Calculated properties

Calculations on WMoTe4 (Pmma) (uniaxial strain ε = +1% along [001]) with rVV10 yield a strain energy of 0.879 meV/atom and a σ (uniaxial, tension positive) of 1.047 GPa. With PET-OMAD-S (machine-learned potential), we obtain for GaVC2 (Cm) ((001) biaxial strain, ε∥ = +4.5%, ε⊥ = 0) a strain energy of 52.31 meV/atom and a half-trace of the in-plane stress tensor (compression negative) of 14.35 GPa. With AM05, we obtain for Rb2GeS3 (C2/m) ((001) biaxial strain, ε∥ = +4.5%, ε⊥ = 0) a strain energy of 12.16 meV/atom and a half-trace of the in-plane stress tensor (compression negative) of 1.152 GPa. With SevenNet-0 (machine-learned potential), we obtain for VNbO4 (P21) (uniaxial strain ε = +3% along [100]) a strain energy of 1.674 meV/atom and a σ (uniaxial, tension positive) of 2.181 GPa. Calculations on V3Pb (P63/mmc) (+1% isotropic strain within the (0001) plane) with PET-OMat-S (machine-learned potential) yield a strain energy of 1.843 meV/atom and a half-trace of the in-plane stress tensor (compression negative) of 1.788 GPa. Calculations on In4TeSe2S (Fmm2) (-2% biaxial strain in the (001) plane) with GGA-PBEsol yield a strain energy of 4.670 meV/atom and a half-trace of the in-plane stress tensor (compression negative) of -1.433 GPa. Calculations on Ta3VO10 (Pm) (uniaxial strain ε = -2% along [100]) with GGA-PBE yield a strain energy of 4.912 meV/atom and a σ (uniaxial, tension positive) of -6.607 GPa. With GGA-PBEsol, we obtain for Pb2ZrTiO6 (I4mm) (-2% biaxial strain in the (100) plane) a strain energy of 8.139 meV/atom and a half-trace of the in-plane stress tensor (compression negative) of -4.805 GPa. With SevenNet-0 (machine-learned potential), we obtain for fluorite-type CoSi2 (uniaxial strain ε = +1% along [111]) a strain energy of 0.200 meV/atom and a σ (uniaxial, tension positive) of 0.463 GPa. Calculations on WMoS4 (P-6m2) (+1% isotropic strain within the (0001) plane) with GGA-PBE (remark: doubtful: it includes the strain energy of another functional's geometry) yield a strain energy of -4.353 meV/atom. With PET-OMat-S+D3(BJ) (machine-learned potential), we obtain for W4S3Se5 (P3m1) (-1% isotropic strain within the (0001) plane) a strain energy of 2.921 meV/atom and a half-trace of the in-plane stress tensor (compression negative) of -2.487 GPa. With PET-OMAD-S (machine-learned potential), we obtain for TiGeSi2N4O2 (P1) (+1% uniaxial strain along [010]) a strain energy of 0.658 meV/atom and a σ (uniaxial, tension positive) of 1.492 GPa. With GFN1-xTB (tight binding), we obtain for Ni4GeSi3 (Amm2) (+0.75% isotropic strain within the (001) plane) a strain energy of 0.694 meV/atom and a half-trace of the in-plane stress tensor (compression negative) of 0.758 GPa. Calculations on In5P2As3 (R3m) (-1.5% isotropic strain within the (11-20) plane) with GGA-PBEsol yield a strain energy of 4.384 meV/atom and a half-trace of the in-plane stress tensor (compression negative) of -1.735 GPa. Calculations on Ir2GaSb (P-6m2) (applied [11-20]–[1-100] shear of +3%) with PET-MAD-S 1.6 (machine-learned potential) yield a strain energy of 0.892 meV/atom and a σ_shear of 0.580 GPa. Calculations on a nanosheet of C (uniaxial strain εyy = +1%, y in-plane and ⊥ shortest lattice vector) with AIREBO (force field) yield a strain energy of 2.376 meV/atom and a σ2D (uniaxial, tensile positive) of 3.094 N/m.